Calculated properties

Compound	Space group	Case	Theory	Result
trigonal ordered Mg<sub>0.25</sub>Hg<sub>0.25</sub>Zn<sub>0.5</sub>Te	P3m1	-1% equibiaxial strain in (0001)	PET-OMat-S (machine-learned potential)	strain energy 1.580 meV atom⁻¹; mean in-plane normal stress in the tension-positive convention -0.775 GPa
WZ indium(III) phosphide	-	+1.5% [1-100] uniaxial strain	GFN1-xTB (tight binding)	strain energy 1.358 meV atom⁻¹; uniaxial normal stress (compression negative) 1.100 GPa
Ga2Te5	I4/m	+3.6% shear strain between [001] and [110]	DFT-LDA	strain energy 2.274 meV atom⁻¹; shear stress τ 0.680 GPa
monoclinic lanthanum scandium oxide (LaSc<sub>5</sub>O<sub>9</sub>)	Cm	-1.6% [010] uniaxial strain	DFT (r2SCAN)	strain energy 2.201 meV atom⁻¹; uniaxial normal stress (compression negative) -3.722 GPa
hexagonal potassium hafnium hydride (K<sub>2</sub>HfH<sub>6</sub>)	P-62m	+0.5% equibiaxial strain in (0001)	PET-MAD-S 1.6 (machine-learned potential)	strain energy 0.180 meV atom⁻¹; mean in-plane normal stress in the tension-positive convention 0.463 GPa
rhombohedral ordered Ga<sub>0.5</sub>Al<sub>0.5</sub>P<sub>0.5</sub>As<sub>0.5</sub>	R3m	-3% [0001] uniaxial strain, lateral dimensions fixed	GFN1-xTB (tight binding)	strain energy 8.161 meV atom⁻¹; uniaxial normal stress (compression negative) -4.029 GPa
trigonal SrBeSbH	P3m1	+3% [0001] uniaxial strain, lateral dimensions fixed	DFT-LDA	strain energy 4.071 meV atom⁻¹; uniaxial normal stress (compression negative) 2.405 GPa
trigonal ordered Ga<sub>0.75</sub>Al<sub>0.25</sub>P<sub>0.5</sub>As<sub>0.5</sub>	P3m1	+0.8% [1-100] uniaxial strain	GFN1-xTB (tight binding)	strain energy 0.392 meV atom⁻¹; uniaxial normal stress (compression negative) 0.716 GPa
tetragonal magnesium aluminum selenide (MgAl<sub>2</sub>Se<sub>4</sub>)	I-42m	+1.5% equibiaxial strain in (001)	DFT-LDA	strain energy 2.594 meV atom⁻¹; mean in-plane normal stress in the tension-positive convention 1.180 GPa
AlB2N3	Imm2	-1% biaxial strain in the (010) plane	LAK	strain energy 3.657 meV atom⁻¹; mean in-plane normal stress in the tension-positive convention -7.141 GPa
cubic Si<sub>4</sub>C<sub>3</sub>Ge	P-43m	-1.5% equibiaxial strain in (001)	DFT (PBEsol)	strain energy 5.341 meV atom⁻¹; mean in-plane normal stress in the tension-positive convention -4.645 GPa
tetragonal ordered Sc<sub>0.5</sub>Al<sub>0.5</sub>N	P-4m2	+1% equibiaxial strain in (110)	DFT (PBEsol)	strain energy 1.059 meV atom⁻¹; mean in-plane normal stress in the tension-positive convention 1.411 GPa